First-principles data

crystal  space group  system  method  remark  result  experiment
Ba3Ti2SnO9  Amm2, orthorhombic  -  LAK  doubtful  directional harmonic mean hole mass ⟨1/m_h*⟩⁻¹ 1.361 m0  -
InGa3Se2S2  P3m1, trigonal  uniaxially strained by +2% along [11-20]  PBE+D3(BJ)  -  directional harmonic mean hole mass ⟨1/m_h*⟩⁻¹ 0.267 m0; energy difference ΔE with respect to the unstrained lattice 2.240 meV/atom; σ (uniaxial, tension positive) 1.522 GPa  -
HfSnO4  Pmma  -  r²SCAN+D3(BJ)-ATM  -  directional harmonic mean hole mass ⟨1/m_h*⟩⁻¹ 4.014 m0  -
Na3LiCl4  P-43m  -  MS2  doubtful  directional harmonic mean hole mass ⟨1/m_h*⟩⁻¹ 2.370 m0  -
cubic SnTiO3  Pm-3m, cubic  -  PBE  -  directional harmonic mean hole mass ⟨1/m_h*⟩⁻¹ 0.367 m0  -
quaternary Heusler VMnCoAl  F-43m, cubic  -  rSCAN  doubtful: the gap is so narrow that the bands may be inverted  directional harmonic mean hole mass ⟨1/m_h*⟩⁻¹ 0.765 m0  -
α-cesium chloride  Pm-3m, cubic  -  optB88-vdW  doubtful  directional harmonic mean hole mass ⟨1/m_h*⟩⁻¹ 1.382 m0  -
HfGe2SiO8  Cmm2  -  LDA  -  directional harmonic mean hole mass ⟨1/m_h*⟩⁻¹ 1.520 m0  -
Li2SrSnS4  I-42m, tetragonal  uniaxially strained by +1.2% along [100]  PBEsol  -  directional harmonic mean hole mass ⟨1/m_h*⟩⁻¹ 0.764 m0; energy difference ΔE with respect to the unstrained lattice 0.647 meV/atom; σ (uniaxial, tension positive) 0.795 GPa  -
4H-zinc(II) sulfide  -  +1.5% (0001) biaxial strain  LDA  -  directional harmonic mean hole mass ⟨1/m_h*⟩⁻¹ 0.374 m0; energy difference ΔE with respect to the unstrained lattice 4.427 meV/atom; mean in-plane stress σ_∥ (positive = tensile) 2.474 GPa  unstrained ZnS (phase not stated): hole mass 0.57 m_e (average weighted mass)
ordered In0.5Al1.5O3  Cm, monoclinic  in the unit cell of InGa3O6  PBEsol  -  directional harmonic mean hole mass ⟨1/m_h*⟩⁻¹ 4.746 m0  -
MoSSe  P-6m2  -  optB88-vdW  -  directional harmonic mean hole mass ⟨1/m_h*⟩⁻¹ 0.782 m0  -